DFT results

Within PET-OMat-S (machine-learned potential), ZrCr6Ge6 (P6/mmm) (-2.25% uniaxial strain along [0001], other dimensions held) is found to have an elastic strain energy of 8.441 meV/atom and a uniaxial stress (+ tensile, − compressive) of -8.986 GPa.

Within PBEsol, lead zirconate titanate 50/50 (Pb2ZrTiO6) (Pmm2, #25) (-0.75% biaxial strain in the (001) plane) is found to have an elastic strain energy of 0.886 meV/atom and an average in-plane stress (σxx + σyy)/2 (tensile > 0) of -1.295 GPa.

Within SevenNet-0 (machine-learned potential), O5Sc2Sr2 (P4/mmm, #123) (-3% uniaxial strain along [100]) is found to have an elastic strain energy of -0.514 meV/atom and a uniaxial stress (+ tensile, − compressive) of 0.095 GPa.

CoFeNiPt (Pmmm, #47) (+0.5% uniaxial strain along [010]) was studied in PET-OMat-S (machine-learned potential), where its elastic strain energy equals 0.146 meV/atom and its uniaxial stress (+ tensile, − compressive) equals 0.726 GPa.

Co4PtTi (F-43m, #216) (-1.5% biaxial strain in the (111) plane, other dimensions held) was studied in PBEsol, where its elastic strain energy equals 9.510 meV/atom and its average in-plane stress (σxx + σyy)/2 (tensile > 0) equals -8.387 GPa.

N2Sc3Y (P63/mmc, #194) (+1.2% biaxial strain in the (0001) plane) was studied in PET-MAD-S 1.6 (machine-learned potential), where its elastic strain energy equals 3.684 meV/atom and its average in-plane stress (σxx + σyy)/2 (tensile > 0) equals 2.877 GPa.

Pt3Ti2 (Cmcm, #63) (+0.8% uniaxial strain along [001]) was studied in MEAM (force field), where its elastic strain energy equals 0.759 meV/atom and its uniaxial stress (+ tensile, − compressive) equals 1.961 GPa.

tin monocarbide (SnC) (P63mc, #186) (+1.6% uniaxial strain along [11-20]) was studied in SevenNet-0 (machine-learned potential), where its elastic strain energy equals 2.609 meV/atom and its uniaxial stress (+ tensile, − compressive) equals 3.178 GPa.